Simulation summary

Crystal & Space group & Case & Theory & Hole mass (harmonic mean over directions) [m_e] & Energy relative to the unstrained cell [meV/atom] & Uniaxial stress, positive in tension [GPa] \\
\hline
Ga$_3$In$_3$S$_2$Se$_4$ & Cm & -3% uniaxial strain parallel to [100] & rev-vdW-DF2 & 0.121 & 2.384 & -0.932 \\